low-density a-InGaZnO4 model with ρ = 4.75 g·cm⁻³, Zn atom (bonded to 4 O; 3.77 Å from the defect) at interstitial H (charge -1; as a hydroxyl; nearest metals Ga at 2.3 Å, Zn at 2.5 Å, Ga at 2.7 Å, Ga at 2.8 Å and Zn at 3.0 Å) | DFT (r2SCAN) (remark: such values missed their lab check; a learned potential made the glass; it may ionize in a larger cell; metals trap two of the electrons, and in HSE06 such forms are almost never as stable as charge +1; includes a lasting rearrangement of the glass) | ⁶⁷Zn NMR quadrupolar coupling parameter C_Q 38.1 MHz | electric field gradient asymmetry parameter 0.23